Calculated properties

We ran HSE06 on Gd2O(CO3)2 in P321 and found that its theoretical smallest direct band-gap energy E<sub>g</sub>,dir is 4.85 eV, its mass density is 5.59 g/cm3 and its formation energy ΔE<sub>cp</sub> relative to the most competing phases is 126 meV atom⁻¹.
We ran HSE06 on La<sub>3</sub>AsTe<sub>3</sub> in I4<sub>1</sub>32 and found that its theoretical VBM–CBM gap is 0.98 eV.
We ran HSE06 on Zn2PdO3 in P42/mmc and found that its theoretical smallest direct band-gap energy E<sub>g</sub>,dir is 2.44 eV, its theoretical E<sub>g</sub> (with SOC) is 1.90 eV, its mass density is 6.51 g/cm3 and its formation energy ΔE<sub>cp</sub> relative to the most competing phases is 33 meV atom⁻¹.
We ran r2SCAN+rVV10 on CsDyS<sub>2</sub> in P6<sub>3</sub>/mmc and found that its shear modulus G is 29 GPa and its modulus of elasticity in tension is 72 GPa.
We ran r2SCAN+rVV10 on Ru<sub>2</sub>SnTe in Pmn2<sub>1</sub> (remark: the magnetic order is undecided) and found that its magnetization M is 0.00 μ_B/atom.
When Ba<sub>5</sub>Pb<sub>3</sub> in P6<sub>3</sub>/mcm is calculated with r2SCAN+rVV10, the mass density is 6.02 g/cm3, the atomization energy per atom is 3.22 eV/atom and the density of states at the Fermi level is 0.95 per eV per atom.
When Zn<sub>5</sub>In<sub>4</sub>N<sub>6</sub> in R-3m is calculated with r2SCAN, the mean atomic volume is 15.9 Å³/atom.
When Zr5TaSb3 in Immm is calculated with r2SCAN, the incompressibility is 123 GPa.
When Si2As2H7 in P-1 is calculated with r2SCAN, the shear modulus G is 3 GPa and the modulus of elasticity in tension is 7 GPa.
We ran r2SCAN+rVV10 on AuV<sub>13</sub>Mo<sub>14</sub>O<sub>77</sub> in R3 and found that its mean atomic volume is 13.7 Å³/atom.
When TiPt<sub>3</sub> in P6<sub>3</sub>/mmc is calculated with r2SCAN, the magnetization M is 0.00 μ_B/atom.
We ran r2SCAN on CoTeSe in Pca21 and found that its shear modulus G is 51 GPa and its modulus of elasticity in tension is 125 GPa.
We ran r2SCAN+rVV10 on BaSrBi6 in Fm-3m and found that its mean atomic volume is 32.5 Å³/atom.
When TiVGe in I4/mmm is calculated with r2SCAN, the magnetization M is 0.00 μ_B/atom.
We ran a learned potential, on slabs that it relaxed and DFT didn't on Gd2Zr2O7 in Fd-3m and found that its area-weighted surface energy of the Wulff shape (MLIP-relaxed slabs, no DFT relaxation) is 1.44 J/m^2, its surface area share of the dominant form in the equilibrium morphology (slabs relaxed by ML potential, not DFT) is 95 %, its equilibrium crystal shape (ECS) flatness (slabs relaxed by ML potential, not DFT) is 1, its equilibrium crystal shape (ECS) elongation from MLFF-relaxed slabs without DFT relaxation is 1 and its Wulff shape sphericity (MLIP-relaxed slabs, no DFT relaxation) is 0.94.
When LaYO<sub>2</sub>(CN<sub>2</sub>) in Pbam is calculated with r2SCAN+rVV10, the magnetization M is 0.00 μ_B/atom.